DFT results

Task: estimate the TASK result for interstitial hydrogen near the interface of SiO₂ with Si₀.₇₅Ge₀.₂₅(110) pseudomorphically strained to Si (0.4 Å into the amorphous SiO2 from interface 1, bonded to 1 Si at charge +1, bonded to 1 Si at charge -1) (remark: one site in one model; its rebonding leaves an atom further out short of a bond; the same calculation in HSE06 missed its lab check).
Answer: thermodynamic charge-state transition energy (+1/-1) from the valence band top of Si₀.₇₅Ge₀.₂₅ 0.17 eV